B occupying an interfacial Si site in the coincidence-matched Si-terminated CoSi₂(111)/Ti(0001) heterostructure, one solute atom per 0.86 nm², matched at 7:12 surface cells, rotated by 10.9°, Ti strained by -2.2% and -2.2% | RPBE (remark: not checked against measurements; an idealized interface, with no sites tried inside the Ti; the partner has distorted; may depend strongly on the coverage; the interface was relaxed in a higher electronic state) | solute segregation energy to the energetically preferred site from a substitutional site in bulk CoSi₂ (negative if bound): -1.37 eV
manganese substituted for silicon at the coincidence interface between silicon-terminated CoSi₂(111) and nitrogen-terminated WC-structured TaN(0001), substituting for Si 0.5 Å from the interface plane, one solute atom per 0.86 nm², matched at 7:12 surface cells, rotated by 10.9°, TaN strained by -2.2% and -2.2% | r2SCAN meta-GGA (remark: not checked against measurements; an idealized interface, with no sites tried inside the TaN; a lower structure may exist; the clean interface may be only metastable) | segregation energy from substitutional solution in the CoSi₂ bulk (negative when the solute is bound): -0.55 eV
Mn_Co at the Si-terminated CoSi₂(111)/Si-terminated 3C-SiC(111) coincidence interface, one solute atom per 1.10 nm², matched at 9:13 surface cells, rotated by 13.9°, SiC strained by 1.5% and 1.5% | RPBE (remark: not checked against measurements; an idealized interface, with no sites tried inside the SiC) | solute segregation energy to the energetically preferred site from a substitutional site in bulk CoSi₂ (negative if bound): -0.42 eV
Cu occupying an interfacial Si site in the coincidence-matched Si-terminated CoSi₂(111)/Ru(0001) heterostructure, substituting on the most compressed Si site, one solute atom per 0.86 nm², matched at 7:13 surface cells, rotated by 5.2°, Ru strained by 2% and 2% | r2SCAN meta-GGA (remark: not checked against measurements; an idealized interface, with no sites tried inside the Ru) | segregation energy from substitutional solution in the CoSi₂ bulk (negative when the solute is bound): 0.11 eV
P substituting for Co at the coincidence interface of Si-terminated CoSi2(111) with bcc Ta(110), one solute atom per 1.22 nm², matched at 5:8 surface cells, rotated by 24.7°, Ta strained by 0.5% and -1.5% | r2SCAN meta-GGA (remark: not checked against measurements; an idealized interface, with no sites tried inside the Ta) | solute segregation energy to the energetically preferred site from a substitutional site in bulk CoSi₂ (negative if bound): 0.24 eV
nickel substituting for cobalt at the Σ5 (310)[001] symmetric tilt grain boundary in fluorite CoSi₂, substituting for Co 2.9 Å from the boundary plane, one solute atom per 0.89 nm² | r2SCAN meta-GGA (remark: not checked against measurements) | segregation energy from substitutional solution in the CoSi₂ bulk (negative when the solute is bound): 0.10 eV